compound & system & theory & remark & electron affinity χ [eV] \\
\hline
PbSe & atomically thin sheet & LDA & doubtful & 4.47 \\
PbI2 & atomically thin sheet, bilayer, 0° twist, I over deeper-lying I & PBE+D3(BJ) & - & 3.81 \\
SnS2 & sheet & GGA-PBE & - & 5.19 \\
Sb2SeTe2 & atomically thin sheet, 2L, parallel orientation, Te eclipsing Te & HSE06@PBE & doubtful & 4.72 \\
WS2 & atomically thin sheet & optB88-vdW & - & 4.04 \\
SnSiCS & atomically thin sheet, bilayer, 0° twist, Sn atop S & LDA & doubtful & 3.58 \\
ScBiSe2Te & sheet, two layers, turned 180°, Te over a deeper Se & LDA & doubtful & 4.02 \\
WSSe & sheet & LDA & doubtful & 3.51 \\